Computed values

According to BEEF-vdW on rescaled rev-vdW-DF2 geometries, out-diffusion of N at the γ-TiAl(110) surface terminated by Al (indices of the four-atom cell, 1.5 N atoms/nm², from its most stable site up to 2.15 Å deep to that on the surface) (remark: not checked against measurements) has an overall barrier height excluding zero-point energy of 1.80 eV.

According to r²SCAN, the (Ta_Hf–Si_Hf) defect complex in ordered Hf0.5Zr0.5O2 (space group Pc, #7) (ferroelectric orthorhombic phase with alternating (001) planes of Hf and Zr, q = -1) has a QTAIM charge of a single O atom 2.8 Å away from the defect centre of -1.33 e, a QTAIM charge of a single O atom 3.2 Å away from the defect centre of -1.29 e, a QTAIM charge of a single O atom 3.3 Å away from the defect centre of -1.28 e, a QTAIM charge of a single O atom 3.5 Å away from the defect centre of -1.31 e, a net Bader charge of one oxygen atom located 3.6 Å from the center of the defect, for the lower-valued of 2 kinds of site there of -1.49 e and a q_Bader(O) for one atom 3.6 Å from the defect center (higher of 2 distinct values at this distance) of -1.27 e.

According to LAK on r2SCAN geometries, an O atom (neighbours Ga at 1.84 Å (which has 4 O), Ga at 1.89 Å (4 O), In at 2.18 Å (5 O); 3.05 Å from the defect) at an O vacancy holding one H (charge -1; as H on metal; the missing O was bonded to 1 In and 2 Ga; nearest metals In at 1.5 Å, Ga at 2.1 Å, Ga at 2.1 Å, In at 3.2 Å and Ga at 3.4 Å) in amorphous In-Ga-O with In:Ga = 2:1 (remark: such values missed their lab check; a learned potential made the glass; the structure isn't a minimum in HSE06; it may ionize in a larger cell; metals trap two of the electrons, and in HSE06 such forms are almost never as stable as charge +1) has a ¹⁷O quadrupole coupling C_Q (eQV_zz/h) of 4.87 MHz and a η (EFG) of 0.30.

At the rev-vdW-DF2 level, the band of the umbrella of SiH3 bonded to Si (one mode per cell) at the reacting site after the step Si2H6(g) → SiH3* + SiH3* (at the two atoms of one dimer (bare Si and bare C)) on otherwise H-covered Si(001)-2×1 (2.4 nm² cell) (remark: the product may have lower forms) shows a harmonic wavenumber of 831 cm^-1.

At the PBE0-D3(BJ)/SMD//B3LYP-D4 level, the aqueous oxidation of the Si-Si bond of SiH(SiH3)F-SiH3 (a cluster model of silicon) by H2O2 with F⁻ (3 further explicit waters, etchant at 1 mol/L, its parts already together, multistep oxidation) (remark: this method missed its lab check; no saddle was found, so a constrained structure stands in for it) shows a free energy of TS1 (Si–O formation with H transfer) relative to the isolated reactants at 25 °C of 39.5 kJ mol⁻¹.

According to r2SCAN+rVV10, the etch step (*Ge)GeH2Cl → *GeH + GeHCl(g) (GeHCl leaving) on Ge(111) surface with each topmost Ge atom bonded to one H atom (simulation box with 1.25 nm² in-plane area) (remark: its k-points omit Γ, so the gap may be too wide) has a highest occupied orbital energy of the initial slab on the absolute vacuum scale of -4.93 eV, a vacuum-referenced lowest unoccupied eigenvalue of the slab prior to the step of -3.44 eV, a slab HOMO energy vs. vacuum after reaction, with any gas-phase product removed of -4.69 eV and an E_LUMO of the reacted slab (E_vac = 0, any gas product removed) of -3.20 eV.

According to r2SCAN+rVV10, a surface O atom (bonded to Ir, and to S of the adsorbate; 0.9 Å above the adsorbate-free surface's top heavy atom) beside reacted SOCl2 (split into ClOS (on Ir and O) and Cl (on Ir)) on Ir(111), with a quarter layer of O in fcc hollows (2×2) (coverage 0.98 per nm²) (remark: other products may be lower) has a r(O-Ir) of 2.23 Å and an interatomic distance of the O-S bond (substrate to adsorbate) of 1.50 Å.

At the r2SCAN+rVV10 level, tetragonal P42/nmc ZrO2 with Mg and Nb substituting 6.25% and 12.5% of the cations, respectively (cell and ions relaxed to zero stress, single Zr26Nb4Mg2O64 SQS cell) shows a mean q_B(Nb) of 2.87 e, a mean q_B(Zr) of 2.69 e, a mean q_B(Mg) of 1.77 e and a mean q_B(O) of -1.33 e.

According to transition-state theory on RPBE with r2SCAN+rVV10's prefactor, Al/Cu(110) (single adatom, 3% biaxial tensile strain) (remark: not checked against measurements; the adatom is metastable, as it's lower once it enters or rearranges the surface; only a scale, as the barrier is under 3 kT) has a jump rate per path along the easiest diffusion direction at 400 °C of 1.9e+11 s⁻¹.

According to ωB97M-V/SMD//B3LYP-D4, the aqueous cleavage of the Si-N bond of Si(NH2)3-NHSi(OH)3 (a cluster model of silicon nitride) by water (helped by H3PO4) (3 further explicit waters, etchant at 1 mol/L, an alternative to the lowest path found, associative path) (remark: this method missed its lab check; ωB97M-V's Si-N barriers are far below those from measured etch rates) has a Gibbs energy of activation at 25 °C taken as the largest increase from the reactants or any preceding minimum of 86.9 kJ mol⁻¹.

At the HSE level, the (Ta_Sn–Al_Sn) defect complex in rutile SnO2 (minimum-energy configuration at every charge state) (remark: the supercell may bias an open shell's anisotropy; not checked against measurements) shows a dE_f/dε_∥ ((001) biaxial strain, tension positive, charge state +1, E_F = E_VBM) of 91 meV/% and a dE_f/dε (uniaxial stress ∥ [100], tensile ε > 0, q = +1, E_F = E_VBM) of 19 meV/%.

According to r2SCAN+rVV10//rev-vdW-DF2, Si2H6 adsorbed on the Mo(321) surface precovered with 5.4 × 10^14 Si atoms/cm² (slab area 1.11 × 10⁻¹⁴ cm² per cell) (remark: the same calculation in rev-vdW-DF2 missed its lab check on clean surfaces; an adsorbate has partly split; it may split as it lands) has a chemisorption or physisorption energy (negative if bound) of -3.30 eV.

At the r²SCAN level, an In atom (bonded to 6 O; 3.62 Å from the defect) at interstitial H (charge -1; as a hydroxyl; nearest metals Zn at 2.4 Å, Ga at 2.6 Å, In at 2.7 Å, In at 2.8 Å and Ga at 3.0 Å) in amorphous In-Ga-Zn oxide (In:Ga:Zn = 2:3:1) (remark: not checked against measurements; a learned potential made the glass; it may ionize in a larger cell; metals trap two of the electrons, and in HSE06 such forms are almost never as stable as charge +1; without the cell's charged background, about 0.2 eV higher per unit of positive charge; with the core hole its sign may differ) shows an In 1s binding energy shift in the initial-state approximation, relative to the In mean in the pristine film of -0.38 eV and a change in the atom's initial-state In 1s binding energy on introducing the defect of -0.15 eV.

At the PW6B95-D3(BJ)//ωB97X-D3(BJ) level, the reactant complex of the gas-phase protolysis W(CH3)6 + N2H4 → W(NH2NH)(CH3)5 + CH4 (singlet) (remark: not checked against measurements) shows a 298 K enthalpy referenced to the isolated reactants of -43.7 kJ mol⁻¹.

According to PBE0-D3(BJ)/SMD//B3LYP-D4 with 12 explicit outer waters, the displacement of 4 H2O from aqueous [Ga(H2O)6]³⁺ by one C6H12NO4⁻ anion to form [Ga(C6H12NO4)(H2O)2]²⁺ (ligand, in any protonation state: bicinate) (remark: the same calculation in ωB97M-V/SMD missed its lab check; the method's mean absolute error on like measurements is 3.3 log units) has a decadic logarithm of the complexation constant at 25 °C of 14.1.

According to LDA on r2SCAN+rVV10 geometries, a shorted capacitor of wurtzite Al0.67Sc0.33N (0001) on Al(111) and under Ru(0001) (8 cation planes thick, ordered alloy with zigzag chains of the rarer cation, fcc Al and hcp Ru strained to fit the film, abrupt single-domain model, at the bottom electrode) (remark: the same calculation in r2SCAN+rVV10 missed its lab check; an electrode reconstructed; includes any change in the interface's bonding) has a change in the interfacial barrier E_C − E_F on ferroelectric switching (P away from minus toward the electrode) of 0.12 eV.

At the ωB97X-D3(BJ) level, the gas-phase proton-transfer reaction MoCl2I3 + HI → MoClI4 + HCl shows an activation entropy ΔS‡ at 298 K and 1 bar for the doublet pathway from isolated reactants of -161.4 J/(mol K) and a ZPE correction to the doublet barrier height measured from the isolated reactants of -2.6 kJ mol⁻¹.

According to HSE, Ag on Zn's site next to interstitial H in wurtzite ZnO (space group P63mc) (charge +1, spin 1/2, about Cs symmetry, nucleus: O with 3 Zn at 2.01 Å and 1 Ag at 2.17 Å, 2.17 Å from the atom with the most spin) (remark: sensitive to the k-mesh) has an isotropic ¹⁷O hyperfine constant A_iso of -55.7 MHz, an anisotropic ¹⁷O hyperfine coupling constant b (A∥ = a + 2b) of -39.5 MHz, a ¹⁷O quadrupolar coupling constant C_Q of -4.77 MHz, a quadrupole asymmetry parameter of 0.01, an atomic spin population (Voronoi partitioning) of 0.239 electrons and a local s-channel spin population (PAW-sphere projection) of 0.008 electrons.

At the LAK on r2SCAN geometries level, an O atom (bonded to 2 Ga and 2 Zn; 2.66 Å from the defect) at an O vacancy (charge +2; the missing O was bonded to 2 Ga and 2 Zn; nearest metals Ga at 2.1 Å, Ga at 2.3 Å, Zn at 2.4 Å, Zn at 2.7 Å and Ga at 3.6 Å) in amorphous Ga-Zn-O with Ga:Zn = 2:1 (remark: such values missed their lab check; a learned potential made the glass) shows a ¹⁷O quadrupole coupling C_Q (eQV_zz/h) of -3.78 MHz.

At the r2SCAN+rVV10 level, the etch step *GaF + *NH + HCl(g) → *GaF-Cl + *NH-H (HCl splitting its H-Cl bond over GaF and NH) on GaN(10-10) with each surface Ga terminated by one F and each surface N by one H (simulation box with 0.99 nm² in-plane area) shows a vibrational zero-point correction to ΔE‡ with respect to the pre-reaction adsorption complex of -0.06 eV, a zero-point energy difference, transition state minus isolated reactants of -0.02 eV, a zero-point energy term in the adsorption energy of the pre-reaction complex of 0.04 eV and a zero-point energy correction to the reaction energy relative to the separated reactants of 0.15 eV.

According to harmonic transition-state theory on RPBE//rev-vdW-DF2, the reaction Al(N(CH3)2)3* → Al(N(CH3)2)2* + N(CH3)2* on Al/Ni-terminated NiAl(110) precovered with 1.2 iPr-dad per nm² (1.64 nm² cell, iPr-dad: 1,4-diisopropyl-1,4-diazabutadiene) (remark: may be too fast, as any rise to the separated fragments isn't counted; the reactant is unbound in this method, so this means little) has a log10 of the rate constant of the forward reaction in s⁻¹ at 200 °C of 2.8, a log10 of the rate constant of the forward reaction in s⁻¹ at 300 °C of 4.6 and a log10 of the rate constant of the forward reaction in s⁻¹ at 400 °C of 5.9.

According to RPBE//rev-vdW-DF2, the reaction Ni(CH2CHCH2)(Cp)* → Ni(Cp)* + CH2CHCH2* on Si-terminated NiSi2(111) precovered with 5.2 I per nm² (1.15 nm² cell) (remark: the reactant is unbound in this method, so this means little) has an E_a from the adsorbed reactant of 0.71 eV.

According to r2SCAN+rVV10, a neutral Bi atom on Si's site in clean Si(001)-(2×1) under −1.5% biaxial strain (slab model with a 2.29 nm² lateral cell) (remark: this method missed its lab check; may include the trapping of the dopant's carrier; the reference's carrier lies at the surface, so it depends on that one's depth) has an E(top layer) − E(layer 9) of -2.40 eV, a ΔE_seg (L9 → L2), <0 favourable of -0.72 eV, a segregation energy from layer 9 to layer 3 (between dimer rows), negative if favorable of -0.46 eV, a ΔE_seg (L9 → L3, sub-dimer-row site), <0 favourable of -0.24 eV, an energy change on moving the atom from the ninth to the fourth layer, between dimer rows of -0.42 eV and a segregation energy to the 4th atomic layer from the 9th, under a dimer row (negative = energetically favored) of -0.26 eV.

At the PBEsol ΔSCF on r2SCAN+rVV10 geometries level, a Br atom (bonded to O of the surface) of reacted Br2 (split into Br (on Hf) and Br (on O)) on clean (-111)-oriented monoclinic HfO2 surface (coverage 0.76 × 10¹⁴ cm⁻²) (remark: not checked against measurements; other products may be lower; less sure, as electrons probably drifted into a level that the hole pulls down) shows a Br 3d5/2 core-level shift (CLS) from Br bonded to Br in the free Br2 molecule of -1.59 eV.